Calculations on the (10-10) surface plane of hcp Hf (film thickness 5.5 Å) with r2SCAN meta-GGA yield a D(E) averaged from about 0.2 eV below to about 0.2 eV above EF of 1.514 states/eV per atom.
Calculations on ScNbO4 (Cmc21, no. 36) with DFT (PBE) (remark: doubtful) yield a hole eff. mass (directional harmonic avg.) of 1.710 mₑ.